{"formula": "NiAl2", "sg": "P-3m1", "case": "+0.5% biaxial strain in the (0001) plane", "xc": "LDA", "density of states within about 0.2 eV of the Fermi level [states/eV per atom]": 0.422}
{"formula": "MoN", "sg": "P63/mmc", "case": "+1.6% uniaxial strain along [11-20], other dimensions held", "xc": "PBEsol", "mean distance to the nearest neighbour [Å]": 2.150, "shortest distance from Mo to its first shell of neighbours [Å]": 2.135, "longest distance from Mo to its first shell of neighbours [Å]": 2.204}
{"formula": "NbO2", "sg": "C2/m", "xc": "PBE", "shortest distance from Nb to its first shell of neighbours [Å]": 1.787, "longest distance from Nb to its first shell of neighbours [Å]": 2.574}
{"formula": "Hf3N2O3", "sg": "Cmcm", "xc": "r2SCAN", "hole mass (harmonic mean over directions) [m_e]": 0.947}
{"formula": "Mn3Fe4Co", "sg": "C2/m", "xc": "MEAM (force field)", "shear modulus (Hill average) [GPa]": 69.29, "Young's modulus (Hill average) [GPa]": 183.1}
{"formula": "GeSi2", "sg": "Cm", "case": "+1.5% (001) biaxial strain", "xc": "PBEsol", "volume [Å³/atom]": 21.4}
{"formula": "cubic ReO3", "case": "pressurized to 5 GPa", "xc": "revPBE", "remark": "doubtful", "density of states within about 0.2 eV of the Fermi level [states/eV per atom]": 0.218}
{"formula": "WO3", "sg": "P-421m", "xc": "r2SCAN", "computed band gap [eV]": 1.50, "observed": "WO3 (P21/c): band gap 2.6 eV"}
{"formula": "NaNiMnO4", "sg": "Imma", "xc": "PBE+U", "lattice constant a [Å]": 5.889, "lattice constant b [Å]": 6.084, "lattice constant c [Å]": 8.828}
{"formula": "NaCl", "xc": "PBEsol", "density [g/cm³]": 2.208, "mean distance to the nearest neighbour [Å]": 2.801, "lattice constant a [Å]": 5.602, "mean distance from the Cl site to its 6 nearest neighbours [Å]": 2.801, "observed": "density 2.16 g/cm³ (halite, 298 K), a = 5.638 Å (rock salt)"}
{"formula": "TiPdSi2", "sg": "Pmc21", "case": "uniaxial strain ε = -3.6% along [001]", "xc": "PBEsol", "longest distance from Ti to its first shell of neighbours [Å]": 2.778, "mean transverse strain [%]": 1.226}
{"formula": "SnTe5", "case": "atomically thin sheet", "xc": "PBEsol", "formation energy [eV/atom]": 0.13}
{"formula": "BaSrTiPbO6", "sg": "Pmm2", "case": "+2.4% biaxial strain in the (001) plane, other dimensions held", "xc": "r2SCAN", "mean distance to the nearest neighbour [Å]": 2.129, "shortest distance from Ba to its first shell of neighbours [Å]": 2.873, "longest distance from Ba to its first shell of neighbours [Å]": 3.124}
{"formula": "Ge2STe", "sg": "R3m", "case": "(10-10) plane strained biaxially by +1.5%, remaining dimensions unchanged", "xc": "HSE06@PBE", "computed band gap [eV]": 0.56}
{"formula": "Ge2S3Se", "sg": "P3m1", "case": "in the Sn2S3Se lattice", "xc": "MACE-MPA-0+D3(BJ) (machine-learned potential)", "lowest optical phonon at the zone centre (negative if imaginary) [cm⁻¹]": 18.53}
{"formula": "K2CdSiSe4", "sg": "I-4", "case": "uniaxial strain ε = +1.5% along [110]", "xc": "LDA", "computed smallest direct gap [eV]": 1.779}
{"formula": "LaLuO3", "sg": "Pnma", "case": "+3% uniaxial strain along [010]", "xc": "SevenNet-l3i5 (machine-learned potential)", "energy relative to the unstrained cell [meV/atom]": 5.737, "uniaxial stress, positive in tension [GPa]": 4.029}
{"formula": "tetragonal Cu2S", "case": "uniaxial strain ε = +0.5% along [110]", "xc": "PBEsol", "computed band gap [eV]": 0.60, "observed": "unstrained Cu2S (P21/c): band gap 1.2 eV (indirect)"}
{"formula": "BaSrPb2O6", "sg": "P4/mmm", "xc": "PBEsol", "formation energy [eV/atom]": -1.74}
{"formula": "HfTiC", "sg": "R3m", "xc": "PBEsol", "volume [Å³/atom]": 14.4}
{"formula": "WMoS3Se", "sg": "Cm", "case": "-3% biaxial strain in the (100) plane", "xc": "PBE+D3(BJ)", "longest distance from W to its first shell of neighbours [Å]": 2.514, "strain normal to the (100) plane [%]": 1.082}
{"formula": "LiCo2F6", "sg": "P42nm", "xc": "PBE+U", "formation energy [eV/atom]": -2.50}
{"formula": "Fe3Co2Ni2", "sg": "Cm", "xc": "PBEsol", "net magnetic moment [μB/atom]": 1.77}
{"formula": "Sn2Si3Ge5", "sg": "I-4m2", "xc": "PBE", "remark": "doubtful: it includes the strain energy of another functional's geometry", "formation energy [eV/atom]": 0.09}